{"compound": "PtAu3", "space_group": "R-3m, no. 166", "method": "r²SCAN", "bulk modulus [GPa]": 181}
{"compound": "TlGaGeSiO6", "space_group": "I41/a, no. 88", "method": "r²SCAN", "formation energy [eV/atom]": -2.12}
{"compound": "GeTe", "space_group": "P213", "method": "r²SCAN+rVV10", "formation energy [eV/atom]": -0.02, "expt.": "GeTe (R3m): formation enthalpy = -7.8 kcal/mol, or -0.169 eV/atom (298 K)"}
{"compound": "(121)-oriented Fe3Pt surface", "space_group": "Immm, no. 71", "method": "r²SCAN", "surface energy [J/m2]": 2.31}
{"compound": "CrTiTaO6", "space_group": "P42nm", "method": "r²SCAN+U", "bulk modulus [GPa]": 235}
{"compound": "Mo6OsGe", "space_group": "Pm-3, no. 200", "method": "r²SCAN", "logarithmic mean energy of the phonons that couple in r2SCAN [meV]": 16.1, "London penetration depth without defects [nm]": 76, "coherence length without defects in r2SCAN [nm]": 13, "spread of the superconducting gap over the Fermi surface in r2SCAN [%]": 22, "product of λ and the phonons' mean square energy in r2SCAN [meV²]": 370}
{"compound": "In4Te2S", "space_group": "Pnnm, no. 58", "system": "temperature: 600, bands: hse06, carriers: holes, doping: 19", "method": "r²SCAN's bands fitted to HSE06's (with spin-orbit coupling)", "band gap of the bands used, in HSE06 with spin-orbit coupling [eV]": 0.43}
{"compound": "InAl4BiSb4", "space_group": "P3m1, no. 156", "method": "r²SCANh", "formation energy [eV/atom]": -0.24}
{"compound": "Na4Al3Ge3O12Br", "space_group": "P-43n", "method": "HSE", "calculated band gap [eV]": 5.47}
{"compound": "Al3BC", "space_group": "P3m1, no. 156", "method": "r²SCAN", "volume [Å³/atom]": 12.3}
{"compound": "La2NiTiO6", "space_group": "P21/c, no. 14", "method": "r²SCAN+U", "remark": "without LO-TO splitting", "highest zone-center phonon frequency [cm-1]": 748}
{"compound": "Zn4InO5(NO3)", "space_group": "P21", "method": "r²SCAN+rVV10", "net magnetic moment [μB/atom]": 0.00}